BEEF-vdW predicts that BrFISc [#160] has a V/N of 25.4 Å^3/atom.